Computed values

Formula, Symmetry, System, Theory, "Mean relative phonon linewidth at room temperature (BTE, HSE06) [%]", "κC/(κP + κC) at room temperature (phonon BTE, HSE06) [%]"
B-site ordered inverse spinel NFO, "P4_122, no. 91", temperature: 300, Boltzmann equation in the hybrid HSE06, 1.42, 2.83
double perovskite TiMnLa2O6, -, temperature: 300, Boltzmann equation in the hybrid HSE06, 3.90, 15.00